HISS gives the (100) surface of FrNa2AsS4 (I-42m) (3.6 Å film) a calculated smallest direct gap of 3.456 eV.

hybrid DFT (HSE06) gives BiNa2Cs (110) (Fm-3m) (5.7 Å thick) a calculated smallest direct gap of 0.418 eV.

HSE06+D3 predicts that an isolated sheet of AuPS2 (Pm) (thickness 1 layer) has a calculated smallest direct gap of 1.832 eV.

HSEsol+SOC predicts that stannite HgCu2GeTe4 (100) (6.1 Å thick) has a calculated smallest direct gap of 1.000 eV.

hybrid DFT (HSE06) predicts that the (001) surface plane of BTO (BaTiO3) (C2/m) (12.1 Å thick) has a calculated smallest direct gap of 5.204 eV. Measurements on bulk BaTiO3 (P4mm) find a smallest direct gap of 3.05 eV (298 K, optical absorption).

DFT (PBEsol) gives La3NPBi (010) (P2_1/m) (8.6 Å thick) a calculated smallest direct gap of 0.651 eV.

hybrid DFT (HSE06) predicts that CdSr2PAs (110) (Cmc2_1) (12.6 Å thick) has a calculated smallest direct gap of 1.132 eV.

hybrid DFT (HSE06) predicts that the (11-20) surface plane of cesium dibromoiodide (CsIBr2) (R-3m) (16.1 Å thick) has a calculated smallest direct gap of 3.100 eV.